Simulation summary

Formula & Space group & Functional & Result \\
\hline
orthorhombic LiCe$_2$HO$_3$ & #71 & r2SCAN shifted to the HSE06 gap & static index of refraction (electronic only) 2.40; ε$_{inf}$ 5.74; refractive index at a wavelength of 589 nm 2.62; zero-frequency electronic birefringence Δn(0) 0.336; 589 nm birefringence 0.111; direct absorption edge (α = 1 μm⁻¹) 1.87 eV \\
Ag2SbTe5 & P-1 & r2SCAN+rVV10 & density of states at the Fermi energy 0.31 per eV per atom \\